Computed values

Crystal  Symmetry  System  Method  Remark  Result
Ru3Zn  P4/mmm  on the lattice of Co3Zn  HSE  -  density of states within about 0.2 eV of the Fermi level 0.755 states/eV per atom; mean Fermi velocity 5.659 10⁵ m/s
HfIrMgRh  F-43m  -  HISS  -  density of states within about 0.2 eV of the Fermi level 0.061 states/eV per atom; shear modulus (Hill average) 107.2 GPa; Young's modulus (Hill average) 272.2 GPa; elastic constant C11 325.2 GPa; elastic constant C12 133.1 GPa; elastic constant C44 115.3 GPa
CoTa2  I4/mcm  -2% isotropic strain within the (110) plane  MS0  doubtful: the average over energy may be far from the value at the Fermi level itself, and can even change the other way  density of states within about 0.2 eV of the Fermi level 0.829 states/eV per atom
ZrRu2In  Fm-3m  -  TM  -  density of states within about 0.2 eV of the Fermi level 1.062 states/eV per atom; mean Fermi velocity 2.887 10⁵ m/s